{"formula": "MgPSe3", "sg": "R-3", "xc": "r²SCAN+rVV10", "net moment [μB/atom]": 0.00}
{"formula": "CsLuSe2 (cesium lutetium selenide)", "sg": "P63/mmc", "xc": "PBE", "net moment [μB/atom]": 0.00}